DFT results

A pair made of a N-site vacancy and a Ti-for-Si substitution in beta-Si3N4 (P6_3/m, No. 176) (charge -2, spin 1/2, on the N site with 3 Si at a mean 1.74 Å, about Cs symmetry, nucleus: Si with 4 N at 1.67 to 1.75 Å, 3.02 Å from the atom with the most spin) was studied in r2SCAN on HSE06 geometries, where its net spin on the atom (in its Voronoi cell) equals 0.029 electrons.
Within transition-state theory on rev-vdW-DF2//r2SCAN+rVV10, the reaction SiH3CH3(g) → SiH2CH3* + H* (dissociative adsorption) at the two atoms of one dimer (bare Si and bare Si) on clean Si(001)-2×1 with one Ga atom at the nearest top-layer site of the same type, not bonded to the site (2.36 nm² supercell) (remark: r2SCAN+rVV10 missed its lab check on barriers) is found to have a log10 of the rate of crossing the barrier in s⁻¹ (from the gas at 1 Torr, per free site, 400 °C) of 2.2, a log10 of the rate of crossing the barrier in s⁻¹ (from the gas at 1 Torr, per free site, 600 °C) of 2.1, a log10 of the rate of crossing the barrier in s⁻¹ (from the gas at 1 Torr, per free site, 800 °C) of 2.1, a log10 of the rate of crossing the barrier in s⁻¹ (from the gas at 1 Torr, per free site, 1000 °C) of 2.2, a log10 of the rate constant of crossing the barrier in s⁻¹ (from the adsorbed state, 400 °C) of 9.7 and a log10 of the rate constant of crossing the barrier in s⁻¹ (from the adsorbed state, 600 °C) of 10.2.
SiCl3I adsorbed on Si-terminated IrSi(011) (axes b < a < c) was studied in detailed balance with unit sticking on r2SCAN+rVV10//rev-vdW-DF2 (remark: the same calculation in rev-vdW-DF2 missed its lab check on binding energies), where its log10 of the desorption rate constant in s⁻¹ (200 °C) equals 9.9, its log10 of the desorption rate constant in s⁻¹ (300 °C) equals 11.0 and its log10 of the desorption rate constant in s⁻¹ (400 °C) equals 11.7.
the gas-phase dissociative electron attachment e⁻ + NHSiMe3 → SiMe3⁻ + NH (parent molecule: trimethylsilylaminyl radical) was studied in B2GP-PLYP-D3(BJ)//ωB97X-D3(BJ) (remark: not checked against measurements), where its thermochemical threshold energy at 0 K equals 3.09 eV.
the aqueous oxidation of the Si-Si bond of Si(SiH3)2(OH)-SiH3 (a cluster model of silicon) by H2O2 with H3O⁺ (3 more explicit waters, c(etchant) = 1 mol/L, etchant preassembled, oxidation in one step) was studied in LC-ωPBE-D3(BJ)/SMD//B3LYP-D4 (remark: this method missed its lab check), where its Gibbs energy of the reactant complex relative to the separated reactants (25 °C) equals 14.4 kJ/mol, its Gibbs energy of the transition state relative to the separated reactants (2 Si-O bonds form, Si-Si breaks, O-O breaks and 3 H transfers, 25 °C) equals 139.5 kJ/mol and its Gibbs energy of the product complex relative to the separated reactants (25 °C) equals -505.7 kJ/mol.
Within DFT-HSE06, an O vacancy close to the interface between Al2O3 and 4H-SiC(0001) (a-Al2O3/4H-SiC(0001) Si-face, interface 1, 5.9 Å into the a-Al2O3, site bonded to 3 Al) (remark: one site in one model) is found to have a net spin moment (charge state 0) of 0.00 μB and a shortest distance across the vacancy, Al-Al (charge state 0) of 2.65 Å.
Within transition-state theory on rev-vdW-DF2//r2SCAN+rVV10 (no better than guessing on published processes), the initial uptake of MoOCl4 with no inhibitor on bare Mo(110) versus α-cristobalite SiO2(101) with 4.9 Si-H per nm² (precursor pressure at the surface 10 Pa) (remark: this method missed its lab check on sticking probabilities; first steps on ideal surfaces, not a film's selectivity; the limits are for a further step that takes 1 s or no time; this approach missed its lab check on selectivity; uptake on Mo(110) may be too high) is found to have a lower limit of log10 of the uptake rate on Mo(110) over that on H-terminated cristobalite (250 °C) of 12, a lower limit of log10 of the uptake rate on Mo(110) over that on H-terminated cristobalite (400 °C) of 10.3, a lower limit of log10 of the uptake rate on Mo(110) over that on H-terminated cristobalite (550 °C) of 9.2, a upper limit of log10 of the uptake rate on Mo(110) over that on H-terminated cristobalite (250 °C) of 14.8, a upper limit of log10 of the uptake rate on Mo(110) over that on H-terminated cristobalite (400 °C) of 15.4 and a upper limit of log10 of the uptake rate on Mo(110) over that on H-terminated cristobalite (550 °C) of 15.8.
single Y atom on free-standing ML 1H-WS2 with an in-plane S divacancy, both vacancies in the top face at adjacent sites was studied in HSE06+rVV10 on r2SCAN+rVV10 geometries (remark: not checked against measurements), where its barrier to pass through the sheet from where it lands (from above) equals 5.96 eV and its barrier to pass through the sheet from where it lands (from below) equals 3.34 eV.
a polar orthorhombic HfO2(111) thin film (space group Pca2_1) with iridium (111) top and bottom electrodes shorted together (6 cation planes thick, fcc Ir strained to fit the film, abrupt single-domain model, polarization counted from cubic fluorite, at the interface that the polarization points toward) was studied in r2SCAN+rVV10 (remark: not checked against measurements), where its distance from the film's outermost cations to the electrode's first plane equals 2.76 Å, its buckling of the electrode's first plane equals 0.17 Å, its Bader charge of the nearer half of the electrode equals -1.41 e/nm², its mean Bader charge of the film's outermost O equals -1.24 e and its greatest height of the film's O beyond its outermost cations equals 0.78 Å.
Within r2SCAN+rVV10, a 3-atom Bi cluster on W(110) (lowest heaped or upright form) is found to have a shortest Bi-Bi distance within the cluster of 2.89 Å, a shortest distance to a surface W atom of 2.72 Å, a net Bader charge on the cluster of -0.32 e, a net Hirshfeld spin moment on the cluster of 0.0 μB and an adhesion energy against the free cluster frozen in this shape (positive if bound) of 5.92 eV.
Within DFT-r2SCAN, tetragonal (P42/nmc) HfO2 doped with 12.5 at.% Ti (cation basis) (epitaxial constraint: polar phase (111), biaxial strain 0%, orientation of lowest energy for this phase, 1 SQS, Hf28Ti4O64) (remark: not checked against measurements; the tetragonal cell is distorted, and is tetragonal only on average) is found to have a mean optical permittivity of 4.85.
Within PBEsol on rescaled r2SCAN geometries, a freestanding 0.62-nm-thick (100)-oriented thin film of cubic Ag (Fm-3m, No. 225) ([001] transport, 3 ML slab, 300 K) (remark: not checked against measurements) is found to have a ballistic conductance per width (Fermi level shifted by -0.2 eV) of 6.64 G₀/nm, a ballistic conductance per width (Fermi level shifted by -0.1 eV) of 6.89 G₀/nm, a ballistic conductance per width (Fermi level shifted by +0.1 eV) of 7.53 G₀/nm and a ballistic conductance per width (Fermi level shifted by +0.2 eV) of 7.67 G₀/nm.
Within r2SCAN-D4//ωB97X-D3(BJ), the gas-phase dissociative electron attachment e⁻ + FeCpEt(CO) → FeCp(CO)⁻ + C2H5 (remark: not checked against measurements; a ground state's spin is unsure) is found to have a thermochemical threshold energy at 0 K of 1.07 eV.
an isolated neutral Lu–Hf atom pair (lowest-lying state found, measured from the free-atom dissociation limit) was studied in scalar-relativistic Hartree-Fock (remark: not checked against measurements), where its interaction energy (0.9 Å apart) equals 431.5 eV and its interaction energy (1 Å apart) equals 259.6 eV.
hexagonal Ga2La (P6/mmm, No. 191) (crystal structure from r2SCAN) was studied in r2SCAN + Boltzmann transport with a constant mean free path (remark: this method missed its lab check; the lattice has imaginary phonons at 295 K in one or more functionals; a component's sign depends on the scattering that is assumed; the bands' parts of the mean Hall coefficient nearly cancel, so unequal scattering could change even its sign), where its ordinary weak-field Hall coefficient at 295 K (negative if electron-like) (field along a) equals 1.16 ×10⁻¹⁰ m³/C, its ordinary weak-field Hall coefficient at 295 K (negative if electron-like) (field along c) equals -1.16 ×10⁻¹⁰ m³/C and its ordinary weak-field Hall coefficient at 295 K (negative if electron-like) (averaged over directions) equals 0.386 ×10⁻¹⁰ m³/C.
wz-GaN with a cation-site In concentration of 16.7% ((0001) thin film under +1% biaxial strain, one quasirandom Ga40In8N48 supercell, monodomain state) was studied in DFT-r2SCAN (remark: the same calculation in r2SCAN+rVV10 missed its lab check), where its piezoelectric constant d33,f of a clamped film (along its normal) equals 2.82 pm/V.
Within r2SCAN on r2SCAN+rVV10 geometries, a Cl atom (bonded to Si, and to Ru of the surface) of intact adsorbed SiMe3Cl on clean RuAl(110) slab (surface coverage 1.00 nm⁻²) (remark: at best metastable, as a reacted form is lower) is found to have a Bader charge of Cl (ground state) of -0.75 e, a Bader charge of Cl (with the core hole, counting its charge) of -0.13 e and an adsorbate's gain of Bader electrons with the core hole (which overstates the charge transfer) of 0.36.
The reaction GaCl3(g) + H* → GaCl2* + HCl(g) (exchange with a surface group; the two bonds swap partners) at a surface Ge atom on hydrogen-passivated germanium (001) surface with 2×1 periodicity (2.56 nm² supercell) was studied in transition-state theory on ωB97M-V//r2SCAN+rVV10 (remark: not checked against measurements; a lower path may exist), where its log10 of the rate of crossing the barrier in s⁻¹ (from the gas at 1 Torr, per free site, 300 °C) equals -3.3, its log10 of the rate of crossing the barrier in s⁻¹ (from the gas at 1 Torr, per free site, 400 °C) equals -2.5, its log10 of the rate of crossing the barrier in s⁻¹ (from the gas at 1 Torr, per free site, 500 °C) equals -1.8, its log10 of the rate constant of crossing the barrier in s⁻¹ (from the adsorbed state, 300 °C) equals 1.2, its log10 of the rate constant of crossing the barrier in s⁻¹ (from the adsorbed state, 400 °C) equals 3.0 and its log10 of the rate constant of crossing the barrier in s⁻¹ (from the adsorbed state, 500 °C) equals 4.4.
monoclinic Au4Ca5 (P2_1/c, No. 14) (structure optimized with r2SCAN, axes chosen so that b > a > c) was studied in HSE06 + Boltzmann transport with a constant mean free path (remark: not checked against measurements), where its transverse orbital magnetoresistance Δρ/ρ (averaged over three axes, with field times mean free path at 100 T nm) equals 5.1 %, its transverse orbital magnetoresistance Δρ/ρ (averaged over three axes, with field times mean free path at 1000 T nm) equals 96 %, its longitudinal orbital magnetoresistance Δρ/ρ (averaged over three axes, with field times mean free path at 100 T nm) equals 3.1 % and its longitudinal orbital magnetoresistance Δρ/ρ (averaged over three axes, with field times mean free path at 1000 T nm) equals 40 %.
Within r2SCAN+rVV10, surface-fluorinated wurtzite ZnO(0001) bearing 5.6 × 10¹⁴ bridging F/cm², after adsorption of 5.5 × 10¹⁴ HF molecules/cm² (1.08 nm² supercell) (remark: a rebuilt layer, which a real surface needn't reach; the polar slab has an unscreened field) is found to have a highest occupied level of the slab's upper half (relative to vacuum) of -5.58 eV and a lowest unoccupied level of the slab's upper half (relative to vacuum) of -4.06 eV.
an isolated GaN(0001) slab of 4 cation planes built from the P6_3mc wurtzite phase (OH⁻/H⁺ adsorbed on the positive/negative polar surface, 3 of each per 2×2 supercell of area 35 Å²) was studied in r2SCAN on r2SCAN+rVV10 geometries (remark: not checked against measurements; rough, as the bare film leaves this phase), where its energy change from the bare film (per pair of charges put on the faces, taking up H2O, negative if favorable) equals -3.340 eV.
An ordered monolayer of the sulfonic acid C4H10O3S (R-SO3H → RSO3* + H*, R = butyl, H* on a surface anion) on bare (0001)-oriented α-Al2O3 substrate (packing density 3.41 molecules/nm², 2 per supercell) was studied in rev-vdW-DF2 (remark: this kind of calculation missed its lab check; such changes were mostly too negative), where its change in work function on coating (the step in the vacuum level, with no band bending) equals -0.03 eV.
The reaction Si-Si + HF → Si-F + H-Si of one molecule with one Si-Si bond in silicon-rich amorphous SiN:H containing 13 at.% hydrogen (modeled as Si52N56H16) (at one 2.56 Å bond picked for a low transition state, with the attacked Si bonded to 1 H, 2 N and 1 Si, and the leaving Si to 1 N and 3 Si at angles of 89°, 118° and 126° to the bond) was studied in r2SCAN on r2SCAN+rVV10 geometries (remark: the same calculation in r2SCAN+rVV10 missed its lab check on reaction energies; the glass is a bond-switching model), where its reaction energy (from the free gas and the empty glass, negative if favourable) equals -0.97 eV.
an isolated neutral O–La atom pair (CM-frame energies, classical scattering off the repulsive wall of the lowest electronic state found) was studied in scalar-relativistic LDA (remark: not checked against measurements; the basis may hold a barely bound electron too tightly), where its momentum-transfer cross section (at 3000 eV) equals 0.428 Å².